Compound	Symmetry	System	Theory	Remark	WF [eV]	experimental value
RhPdGa	I4mm	(110) surface, 12.3 Å film	GGA-PBEsol	-	5.01	-
Ta5Ru	-	(010) film, about 14 Å thick ({110} on the underlying cubic axes), with Nb for the outermost Ta	r²SCAN	-	4.57	-
Ag4Al3	-	(100) film, about 11 Å thick ({211} on the underlying cubic axes), with Hg for the outermost Ag	r²SCAN	-	4.42	-
(001)-oriented intermetallic Hf3TiIn surface	Cmcm, No. 63	6.5 Å slab	r2SCAN+SOC	-	3.94	-
(0001)-oriented Al surface	R-3m, No. 166	14.0 Å slab	vdW-DF-cx	-	3.88	Al (Fm-3m): work function = 4.1 eV (typical value)
(10-10)-oriented intermetallic Zr3IrGa5 surface	P-62m, No. 189	5.7 Å slab	HSE	-	3.75	-
(11-20)-oriented intermetallic Ru2CoCu surface	P-6m2, No. 187	7.8 Å slab	LDA	-	4.40	-
iron rhodium sulfide (FeRhS4)	P21/c, No. 14	(010) surface, 5.5 Å slab	HSE	-	4.70	-
chromium boride (CrB2)	R-3m, No. 166	(11-20) surface, 8.7 Å slab	TM	doubtful	5.03	CrB2 (P6/mmm): work function = 3.18 eV
Fe2Si	P4/mmm	(101) surface, 10.5 Å film	r²SCAN	doubtful	4.41	-
lithium cerium antimonide (Li3CeSb2)	P-3m1, No. 164	(10-10) surface, 3.9 Å slab	PBEsol+SOC	-	3.23	-
(10-10)-oriented intermetallic Sc2Ir3Ga surface	P-3m1, No. 164	11.5 Å slab	HSE	-	3.89	-